Simulation summary

When the gas-phase reaction Cr(C2H4)(CO)5 → Cr(CO)5 + C2H4 is calculated with PBE0-D3(BJ), the Cr-C bond length to the leaving ligand in the reactant is 2.282 Å, the cumulative Wiberg-Mayer bond order of the leaving ligand to the remaining fragment is 0.59, the Bader charge of the leaving ligand in the reactant is -0.04 e and the ΔE_elec for dissociation into unrelaxed fragments is 155 kJ mol⁻¹. When the gas-phase reaction Cr(CO)5(CNMe) → Cr(CO)4(CNMe) + CO (CNMe: methyl isocyanide) is calculated with PBE0-D3(BJ), the Cr-C bond length to the leaving ligand in the reactant is 1.884 Å, the cumulative Wiberg-Mayer bond order of the leaving ligand to the remaining fragment is 0.78, the inverse compliance constant of the breaking bond is 246 N/m, the Bader charge of the leaving ligand in the reactant is -0.22 e and the ΔE_elec for dissociation into unrelaxed fragments is 199 kJ mol⁻¹. When the gas-phase reaction Cr(C2Me2)(CO)5 → Cr(C2Me2)(CO)4 + CO (C2Me2: 2-butyne) is calculated with PBE0-D3(BJ), the Cr-C bond length to the leaving ligand in the reactant is 1.886 Å, the cumulative Wiberg-Mayer bond order of the leaving ligand to the remaining fragment is 0.79, the inverse compliance constant of the breaking bond is 232 N/m, the Bader charge of the leaving ligand in the reactant is -0.23 e and the ΔE_elec for dissociation into unrelaxed fragments is 185 kJ mol⁻¹. We ran PBE0-D3(BJ) on the gas-phase reaction Cr(CO)5(PEt3) → Cr(CO)4(PEt3) + CO and found that its Cr-C bond length to the leaving ligand in the reactant is 1.873 Å, its cumulative Wiberg-Mayer bond order of the leaving ligand to the remaining fragment is 0.81, its inverse compliance constant of the breaking bond is 260 N/m, its Bader charge of the leaving ligand in the reactant is -0.27 e and its ΔE_elec for dissociation into unrelaxed fragments is 213 kJ mol⁻¹. We ran PBE0-D3(BJ) on the gas-phase reaction Cr(CO)5(N2) → Cr(CO)4(N2) + CO and found that its Cr-C bond length to the leaving ligand in the reactant is 1.895 Å, its cumulative Wiberg-Mayer bond order of the leaving ligand to the remaining fragment is 0.77, its inverse compliance constant of the breaking bond is 230 N/m, its Bader charge of the leaving ligand in the reactant is -0.20 e and its ΔE_elec for dissociation into unrelaxed fragments is 190 kJ mol⁻¹. When the gas-phase reaction Cr(CO)5(NMe3) → Cr(CO)4(NMe3) + CO is calculated with PBE0-D3(BJ), the Cr-C bond length to the leaving ligand in the reactant is 1.883 Å, the cumulative Wiberg-Mayer bond order of the leaving ligand to the remaining fragment is 0.81, the inverse compliance constant of the breaking bond is 236 N/m, the Bader charge of the leaving ligand in the reactant is -0.25 e and the ΔE_elec for dissociation into unrelaxed fragments is 189 kJ mol⁻¹. When the gas-phase reaction Cr(CO)5(SMe2) → Cr(CO)4(SMe2) + CO is calculated with PBE0-D3(BJ), the Cr-C bond length to the leaving ligand in the reactant is 1.888 Å, the cumulative Wiberg-Mayer bond order of the leaving ligand to the remaining fragment is 0.78, the inverse compliance constant of the breaking bond is 236 N/m, the Bader charge of the leaving ligand in the reactant is -0.23 e and the ΔE_elec for dissociation into unrelaxed fragments is 188 kJ mol⁻¹.